DFT results

[PBE0] rocksalt ScN: calculated Eg = 1.61 eV; vs observed: band gap 0.9 eV
[RPBE] half-Heusler ScAuSn (No. 216), +1.5% [001] uniaxial strain: lowest zone-center optical phonon frequency (negative if imaginary) = 138.6 cm-1
[r2SCAN] PbHg3Se2Te2 (R3m) (remark: doubtful: it includes the strain energy of another functional's geometry): E_f = -0.18 eV/atom
[rev-vdW-DF2] MnI2 (No. 12), +3.6% [010] uniaxial strain: volume = 33.2 A^3/atom
[PBE] Zr2GeO6 (No. 71): E_f = -2.64 eV/atom
[r²SCAN+rVV10] Ti4SSe7 (No. 156): density of electronic states g(E) within roughly 0.4 eV on either side of the Fermi level = 0.441 states/eV per atom
[PET-MAD-S 1.6 (machine-learned potential)] SrCa2F6 (P-3m1), -3.6% biaxial strain in the (0001) plane: strain energy Es = 15.66 meV per atom, average of the two in-plane principal stresses (tension taken as positive) = -4.948 GPa
[PBEsol] BaCuHfO4 (I4mm): unit cell dimension a = 3.776 Å, lattice parameter c = 12.90 Å, calculated density = 8.001 g/cm3, mean nearest-neighbor separation = 2.077 Å